DFT results

Formula  System  Functional  Remark  Result
the reaction W(N(CH3)2)* → W* + N(CH3)2* on W(110)  -  harmonic transition-state theory on RPBE//rev-vdW-DF2  -  log10 of the forward rate constant in s⁻¹ (200 °C) 7.3; log10 of the forward rate constant in s⁻¹ (300 °C) 8.3; log10 of the forward rate constant in s⁻¹ (400 °C) 9.0; log10 of the backward rate constant in s⁻¹ (300 °C, per site at unit coverages) 7.5
NH3* dissociation to NH2* + H* on Cl/Rh(111) with 4.0 Cl atoms/nm²  cell cross-section 1.01 nm^2  harmonic transition-state theory on optB88-vdW//rev-vdW-DF2  the same calculation in rev-vdW-DF2 missed its lab check on clean surfaces' barriers  log10 of the forward rate constant in s⁻¹ (200 °C) -2.0; log10 of the forward rate constant in s⁻¹ (300 °C) 0.5; log10 of the forward rate constant in s⁻¹ (400 °C) 2.4; log10 of the backward rate constant in s⁻¹ (300 °C, per site at unit coverages) 4.6; log10 of the reaction probability per collision from the gas (300 °C, if the layer doesn't block it) -6.0
the reaction Mo(acac)2* → Mo(CH3C(O)CHC(CH2)O)(acac)* + H* on Mo(321)  acac: acetylacetonate  harmonic transition-state theory on RPBE//rev-vdW-DF2  -  log10 of the forward rate constant in s⁻¹ (200 °C) 13.0; log10 of the forward rate constant in s⁻¹ (300 °C) 13.1; log10 of the forward rate constant in s⁻¹ (400 °C) 13.1; log10 of the backward rate constant in s⁻¹ (300 °C, per site at unit coverages) 5.3
hydrogen transfer from adsorbed Ta(NH3)I5 to the N-terminated ε-TaN(10-11) surface to form adsorbed Ta(NH2)I5  -  harmonic transition-state theory on optB88-vdW//rev-vdW-DF2  the same calculation in rev-vdW-DF2 missed its lab check on barriers; further bonds break past the saddle  log10 of the forward rate constant in s⁻¹ (200 °C) 11.0; log10 of the forward rate constant in s⁻¹ (300 °C) 11.3; log10 of the forward rate constant in s⁻¹ (400 °C) 11.6; log10 of the backward rate constant in s⁻¹ (300 °C, per site at unit coverages) 0.2
reaction Cu(acac)2* → Cu(CH3C(O)CHC(CH2)O)(acac)* + H* on Al-terminated θ-CuAl2(001) precovered with 2.7 C2H5 per nm²  1.83 nm² cell, acac: acetylacetonate  harmonic transition-state theory on r2SCAN+rVV10//rev-vdW-DF2  the same calculation in rev-vdW-DF2 missed its lab check on clean surfaces' barriers; the surface itself rearranges; a bond is so stretched that an adsorbate may be little more than its pieces; it may split as it lands; may be too fast, as any rise to the separated fragments isn't counted  log10 of the forward rate constant in s⁻¹ (200 °C) 5.2; log10 of the forward rate constant in s⁻¹ (300 °C) 6.5; log10 of the forward rate constant in s⁻¹ (400 °C) 7.5
elementary step SiH3SiH2SiH2* + * → SiH2SiH2* + SiH3* on tetragonal WSi2(112) with Si termination  -  harmonic transition-state theory on RPBE//rev-vdW-DF2  -  log10 of the forward rate constant in s⁻¹ (200 °C) 4.3; log10 of the forward rate constant in s⁻¹ (300 °C) 5.7; log10 of the forward rate constant in s⁻¹ (400 °C) 6.8; log10 of the backward rate constant in s⁻¹ (300 °C, per site at unit coverages) -3.1
loss of one F atom from adsorbed SiHF3 to the Co/Si-terminated CoSi(100) surface, leaving SiHF2* and F*  -  harmonic transition-state theory on r2SCAN+rVV10//rev-vdW-DF2  the same calculation in rev-vdW-DF2 missed its lab check on barriers; the slab's lower magnetic state isn't used  log10 of the forward rate constant in s⁻¹ (200 °C) 6.5; log10 of the forward rate constant in s⁻¹ (300 °C) 7.5; log10 of the forward rate constant in s⁻¹ (400 °C) 8.2; log10 of the backward rate constant in s⁻¹ (300 °C, per site at unit coverages) 9.6; log10 of the reaction probability per collision from the gas (300 °C) 0.0
loss of one H atom from adsorbed CH3CCHCCH to the Al/Co-terminated CoAl(110) surface, leaving CH2CCHCCH* and H*  -  harmonic transition-state theory on r2SCAN+rVV10//rev-vdW-DF2  the same calculation in rev-vdW-DF2 missed its lab check on barriers; the slab's lower magnetic state isn't used  log10 of the forward rate constant in s⁻¹ (200 °C) 5.7; log10 of the forward rate constant in s⁻¹ (300 °C) 6.9; log10 of the forward rate constant in s⁻¹ (400 °C) 7.7; log10 of the backward rate constant in s⁻¹ (300 °C, per site at unit coverages) 2.1
H abstraction from adsorbed AlH2(N(CH3)2), giving AlH(N(CH3)2)* + H*, on Al-terminated RuAl(100)  -  harmonic transition-state theory on r2SCAN+rVV10//rev-vdW-DF2  the same calculation in rev-vdW-DF2 missed its lab check on barriers  log10 of the forward rate constant in s⁻¹ (200 °C) 1.6; log10 of the forward rate constant in s⁻¹ (300 °C) 3.6; log10 of the forward rate constant in s⁻¹ (400 °C) 5.0; log10 of the backward rate constant in s⁻¹ (300 °C, per site at unit coverages) 10.4; log10 of the reaction probability per collision from the gas (300 °C) 0.0
reaction Ru(cymene)* → Ru(cyclo[C(C(CH3)2)CHCHC(CH3)CHCH])* + H* on Ru(10-11)  cymene: p-cymene  harmonic transition-state theory on RPBE//rev-vdW-DF2  -  log10 of the forward rate constant in s⁻¹ (200 °C) 2.7; log10 of the forward rate constant in s⁻¹ (300 °C) 4.4; log10 of the forward rate constant in s⁻¹ (400 °C) 5.7; log10 of the backward rate constant in s⁻¹ (300 °C, per site at unit coverages) 5.2
splitting of chemisorbed SiF2 into adsorbed SiF and a fluorine adatom on Si-terminated NbSi2(10-12)  -  harmonic transition-state theory on r2SCAN+rVV10//rev-vdW-DF2  the same calculation in rev-vdW-DF2 missed its lab check on barriers  log10 of the forward rate constant in s⁻¹ (200 °C) 6.9; log10 of the forward rate constant in s⁻¹ (300 °C) 7.8; log10 of the forward rate constant in s⁻¹ (400 °C) 8.5; log10 of the backward rate constant in s⁻¹ (300 °C, per site at unit coverages) 5.5; log10 of the reaction probability per collision from the gas (300 °C) 0.0
reaction Ir(EtCp)(cod)* → Ir(cyclo[CH2CH2CHCHCH2CHCHCH])(EtCp)* + H* on Al/Ir-terminated IrAl(110) precovered with 4.5 Al per nm²  1.79 nm² cell, cod: 1,5-cyclooctadiene  harmonic transition-state theory on RPBE//rev-vdW-DF2  may be too fast, as any rise to the separated fragments isn't counted  log10 of the forward rate constant in s⁻¹ (200 °C) 4.3; log10 of the forward rate constant in s⁻¹ (300 °C) 5.8; log10 of the forward rate constant in s⁻¹ (400 °C) 6.9; log10 of the reaction probability per collision from the gas (300 °C) -1.3
TiI4* → TiI3* + I* on C49 TiSi2(021) (Si-terminated, a < c < b setting)  -  harmonic transition-state theory on RPBE//rev-vdW-DF2  the surface itself rearranges; the saddle has no imaginary mode on a rigid slab; it probably has a faster way to split  log10 of the forward rate constant in s⁻¹ (200 °C) 12.3; log10 of the forward rate constant in s⁻¹ (300 °C) 12.4; log10 of the forward rate constant in s⁻¹ (400 °C) 12.5
loss of one F atom from adsorbed Ti(NH3)F2 to the N/Ti-terminated TiN(100) surface, leaving Ti(NH3)F* and F*  -  harmonic transition-state theory on optB88-vdW//rev-vdW-DF2  the same calculation in rev-vdW-DF2 missed its lab check on barriers  log10 of the forward rate constant in s⁻¹ (200 °C) -1.7; log10 of the forward rate constant in s⁻¹ (300 °C) 0.8; log10 of the forward rate constant in s⁻¹ (400 °C) 2.6; log10 of the backward rate constant in s⁻¹ (300 °C, per site at unit coverages) 12.2
loss of one H atom from adsorbed CH2CHCH to the Al/Rh-terminated RhAl(110) surface, leaving CH2CCH* and H*  -  harmonic transition-state theory on RPBE//rev-vdW-DF2  -  log10 of the forward rate constant in s⁻¹ (200 °C) 4.4; log10 of the forward rate constant in s⁻¹ (300 °C) 5.9; log10 of the forward rate constant in s⁻¹ (400 °C) 7.0; log10 of the backward rate constant in s⁻¹ (300 °C, per site at unit coverages) 1.6
the reaction AlH3(N(CH3)3)* → AlH3* + N(CH3)3* on Al/Ni-terminated NiAl(110) precovered with 22.4 Ni per nm²  0.94 nm² cell  harmonic transition-state theory on optB88-vdW//rev-vdW-DF2  the same calculation in rev-vdW-DF2 missed its lab check on clean surfaces' barriers; a bond is so stretched that an adsorbate may be little more than its pieces; an adsorbed state may be short-lived; it may split as it lands; the barrier may be far too high, as the path may not begin at the reactant's lowest pose; only an estimate, as no saddle converged; may be too fast, as any rise to the separated fragments isn't counted  log10 of the forward rate constant in s⁻¹ (200 °C) 3.0; log10 of the forward rate constant in s⁻¹ (300 °C) 4.8; log10 of the forward rate constant in s⁻¹ (400 °C) 6.0
the reaction SiBrCl* → SiCl* + Br* on Si-terminated TiSi(210) (axes b < c < a)  -  harmonic transition-state theory on rev-vdW-DF2  this method missed its lab check on barriers  log10 of the forward rate constant in s⁻¹ (200 °C) 11.5; log10 of the forward rate constant in s⁻¹ (300 °C) 11.7; log10 of the forward rate constant in s⁻¹ (400 °C) 11.9; log10 of the backward rate constant in s⁻¹ (300 °C, per site at unit coverages) 12.0
the reaction SiCl2N(CH3)2* → N(CH3)2* + SiCl2* on Si-terminated TaSi2(10-12)  -  harmonic transition-state theory on r2SCAN+rVV10//rev-vdW-DF2  the same calculation in rev-vdW-DF2 missed its lab check on barriers; the barrier may be far too high, as the path may not begin at the reactant's lowest pose  log10 of the forward rate constant in s⁻¹ (200 °C) 3.4; log10 of the forward rate constant in s⁻¹ (300 °C) 5.1; log10 of the forward rate constant in s⁻¹ (400 °C) 6.3; log10 of the backward rate constant in s⁻¹ (300 °C, per site at unit coverages) 7.3
CNH_ad → NH_ad + Cad step on the Ru/Si-terminated RuSi(110) slab (CsCl-type lattice)  -  harmonic transition-state theory on r2SCAN+rVV10//rev-vdW-DF2  the same calculation in rev-vdW-DF2 missed its lab check on barriers  log10 of the forward rate constant in s⁻¹ (200 °C) -9.5; log10 of the forward rate constant in s⁻¹ (300 °C) -6.0; log10 of the forward rate constant in s⁻¹ (400 °C) -3.5; log10 of the backward rate constant in s⁻¹ (300 °C, per site at unit coverages) -4.0
reaction MoH2Cp2* → MoH2(cyclo[CCHCHCHCH])(Cp)* + H* on Si-terminated Mo5Si3(110)  -  harmonic transition-state theory on optB88-vdW//rev-vdW-DF2  the same calculation in rev-vdW-DF2 missed its lab check on barriers; the saddle has no imaginary mode on a rigid slab  log10 of the forward rate constant in s⁻¹ (200 °C) 4.3; log10 of the forward rate constant in s⁻¹ (300 °C) 5.8; log10 of the forward rate constant in s⁻¹ (400 °C) 6.8; log10 of the backward rate constant in s⁻¹ (300 °C, per site at unit coverages) -1.8; log10 of the reaction probability per collision from the gas (300 °C) 0.0
I loss from adsorbed Mo(NH)I2 to give Mo(NH)I* and I* on β-Mo2N(001) with Mo/N termination  -  harmonic transition-state theory on RPBE//rev-vdW-DF2  the program warned about an electronic state  log10 of the forward rate constant in s⁻¹ (200 °C) 11.6; log10 of the forward rate constant in s⁻¹ (300 °C) 11.8; log10 of the forward rate constant in s⁻¹ (400 °C) 11.8; log10 of the backward rate constant in s⁻¹ (300 °C, per site at unit coverages) 7.0
the reaction CH2CHO* + O* → CH2CO* + OH* on Ir(111)  -  harmonic transition-state theory on rev-vdW-DF2  this method missed its lab check on barriers; a lower path, on which other bonds change too, may exist  log10 of the forward rate constant in s⁻¹ (200 °C, per site at unit coverages) -0.4; log10 of the forward rate constant in s⁻¹ (300 °C, per site at unit coverages) 1.9; log10 of the forward rate constant in s⁻¹ (400 °C, per site at unit coverages) 3.6; log10 of the backward rate constant in s⁻¹ (300 °C, per site at unit coverages) 1.1
MoO2I(a) → MoO2(a) + I(a) on the Si-terminated (112) face of the tetragonal polymorph of MoSi2  -  harmonic transition-state theory on optB88-vdW//rev-vdW-DF2  the same calculation in rev-vdW-DF2 missed its lab check on barriers; the surface itself rearranges  log10 of the forward rate constant in s⁻¹ (200 °C) 11.5; log10 of the forward rate constant in s⁻¹ (300 °C) 11.6; log10 of the forward rate constant in s⁻¹ (400 °C) 11.7; log10 of the backward rate constant in s⁻¹ (300 °C, per site at unit coverages) 10.7
BN* → B* + N* on the Si-terminated PtSi(011) surface (b < a < c setting)  -  harmonic transition-state theory on RPBE//rev-vdW-DF2  the surface itself rearranges; the barrier may be far too high, as the path may not begin at the reactant's lowest pose  log10 of the forward rate constant in s⁻¹ (200 °C) -15.8; log10 of the forward rate constant in s⁻¹ (300 °C) -10.8; log10 of the forward rate constant in s⁻¹ (400 °C) -7.3
breakdown of CH3C(C)NC already adsorbed on nickel (111) into CH3CC* and CN*  -  harmonic transition-state theory on RPBE//rev-vdW-DF2  -  log10 of the forward rate constant in s⁻¹ (200 °C) 0.3; log10 of the forward rate constant in s⁻¹ (300 °C) 2.6; log10 of the forward rate constant in s⁻¹ (400 °C) 4.2; log10 of the backward rate constant in s⁻¹ (300 °C, per site at unit coverages) 4.6
the reaction Al(C2H5)3Cl* → Al(C2H5)3* + Cl* on Al-terminated Al3Ti(110)  -  harmonic transition-state theory on rev-vdW-DF2  this method missed its lab check on barriers; only an estimate, as no saddle converged; a reactant or product has no intact minimum; further bonds break past the saddle  log10 of the forward rate constant in s⁻¹ (200 °C) 8.7; log10 of the forward rate constant in s⁻¹ (300 °C) 9.5; log10 of the forward rate constant in s⁻¹ (400 °C) 10.1
the reaction CH2CH* → CH2C* + H* on Si-terminated MnP-type RhSi(011) (axes b < a < c)  -  harmonic transition-state theory on rev-vdW-DF2  this method missed its lab check on barriers  log10 of the forward rate constant in s⁻¹ (200 °C) 0.6; log10 of the forward rate constant in s⁻¹ (300 °C) 2.7; log10 of the forward rate constant in s⁻¹ (400 °C) 4.1; log10 of the backward rate constant in s⁻¹ (300 °C, per site at unit coverages) 7.8
elementary step Al(CH3)3* + * → Al(CH3)2* + CH3* on Al-terminated Al3Ta(110)  -  harmonic transition-state theory on r2SCAN+rVV10//rev-vdW-DF2  the same calculation in rev-vdW-DF2 missed its lab check on barriers; the saddle is mainly another motion than the bond's breaking  log10 of the forward rate constant in s⁻¹ (200 °C) 8.7; log10 of the forward rate constant in s⁻¹ (300 °C) 9.3; log10 of the forward rate constant in s⁻¹ (400 °C) 9.8; log10 of the backward rate constant in s⁻¹ (300 °C, per site at unit coverages) 10.8; log10 of the reaction probability per collision from the gas (300 °C) 0.0
SiCl* + H* → HCl* + Si* on NiSi2 (111), Si-terminated surface  -  harmonic transition-state theory on rev-vdW-DF2  this method missed its lab check on barriers  log10 of the forward rate constant in s⁻¹ (200 °C, per site at unit coverages) 1.0; log10 of the forward rate constant in s⁻¹ (300 °C, per site at unit coverages) 3.1; log10 of the forward rate constant in s⁻¹ (400 °C, per site at unit coverages) 4.6; log10 of the backward rate constant in s⁻¹ (300 °C, per site at unit coverages) 9.1
loss of one H atom from adsorbed CH3CHNHCH3 to the Ni/Si-terminated NiSi(111) surface, leaving CH3CNHCH3* and H*  -  harmonic transition-state theory on RPBE//rev-vdW-DF2  the barrier may be too low, as DFT didn't follow the whole path  log10 of the forward rate constant in s⁻¹ (200 °C) 4.5; log10 of the forward rate constant in s⁻¹ (300 °C) 6.2; log10 of the forward rate constant in s⁻¹ (400 °C) 7.4; log10 of the backward rate constant in s⁻¹ (300 °C, per site at unit coverages) 5.8
reaction Ti(N(CH3)2)2Cl* + AlH(CH3)2Cl* → Ti(N(CH3)2)2(CH3)Cl* + AlH(CH3)Cl* on Al-terminated γ-TiAl(110)  -  harmonic transition-state theory on RPBE//rev-vdW-DF2  a bond is so stretched that an adsorbate may be little more than its pieces; a lower path, on which other bonds change too, may exist; the barrier may be far too high, as the path may not begin at the reactant's lowest pose  log10 of the forward rate constant in s⁻¹ (200 °C, per site at unit coverages) -6.5; log10 of the forward rate constant in s⁻¹ (300 °C, per site at unit coverages) -3.2; log10 of the forward rate constant in s⁻¹ (400 °C, per site at unit coverages) -0.9
dissociation of adsorbed COOH into adsorbed CO2 and an adsorbed H atom on Ni-terminated δ-Ni2Si(100) (axes b < a < c)  -  harmonic transition-state theory on r2SCAN+rVV10//rev-vdW-DF2  the same calculation in rev-vdW-DF2 missed its lab check on barriers  log10 of the forward rate constant in s⁻¹ (200 °C) 2.2; log10 of the forward rate constant in s⁻¹ (300 °C) 4.2; log10 of the forward rate constant in s⁻¹ (400 °C) 5.6; log10 of the backward rate constant in s⁻¹ (300 °C, per site at unit coverages) 2.7